Computed values

Q: What does DFT-PBEsol give for InAl2N2As in P3m1?
A: The a-axis length is 3.493 Å, the c-axis lattice parameter is 8.941 Å, the mass per unit volume is 4.775 g/cm^3, the average nearest-neighbor distance ⟨dNN⟩ is 2.061 Å and the shortest interatomic distance is 1.862 Å.

Q: What does optB88-vdW give for a sheet of LuLaTe6 in Amm2 (2 layers)?
A: The density of states within about 0.2 eV of the Fermi energy is 0.235 states/eV per atom.

Q: What does optB86b-vdW give for a neutral Te-on-Ge antisite in a sheet of GeSb2Te4 (28-atom cell) (remark: doubtful)?
A: The ionisation energy is 4.56 eV.

Task: estimate the rVV10 result for TiVP2Te6 in #5.
Answer: a-axis length 7.273 Å, b 11.56 Å, c-axis lattice parameter 7.397 Å, mass per unit volume 5.291 g/cm^3, average nearest-neighbor distance ⟨dNN⟩ 2.547 Å and cell angle beta (conventional cell) 110.8 degrees

Task: estimate the PBE+D3(BJ) result for AgCuAl2 (010) in #8 (4.4 Å thick film).
Answer: work function φ 4.20 eV

Q: What does PET-OMat-S+D3(BJ) (machine-learned potential) give for a neutral Ga vacancy in InGaSe2 in #160 (28-atom host supercell, chemical potentials taken from the elemental phases)?
A: The formation energy is 1.61 eV.

Q: What does DFT-PBEsol give for brookite titanium(IV) oxide (010) (9.2 Å thick film)?
A: The average nearest-neighbor distance ⟨dNN⟩ is 1.842 Å, the slab thickness between the outermost nuclei is 8.786 Å and the shortest interatomic distance is 1.779 Å.

Task: estimate the revPBE result for an isolated sheet of Tl4H3F (remark: doubtful).
Answer: ionisation energy 4.55 eV

Q: What does DFT-PBEsol give for Ag2ZnSiSO3 in #7 (remark: doubtful: the cell and its end members may not have kept one structure)?
A: The Ag2ZnSiO4–Ag2ZnSiS4 mixing energy (Pc endmembers as reference) is -2.562 meV atom⁻¹.

Q: What does r2SCAN+rVV10 give for Mn incorporated on the Ni sublattice in L12 NiPt3 in #221 (1 of 8 replaced)?
A: The density of states within about 0.4 eV of the Fermi energy is 1.111 states/eV per atom, the electron spin polarization in an energy window around EF is -35.30 % and the max. atomic spin moment ms is 3.970 Bohr magnetons.

Task: estimate the HSE06@PBE result for InGaAl2O6 in Cm.
Answer: calculated band gap 4.48 eV

Q: What does DFT (LDA) give for an isolated sheet of Ge3Sb6SeS2Te9 (remark: doubtful)?
A: The ionisation energy is 5.14 eV.